Q: What does r2SCAN meta-GGA give for NaK2I3 in I4/mmm (remark: without LO-TO splitting)?
A: The ω_max(Γ) is 121 1/cm.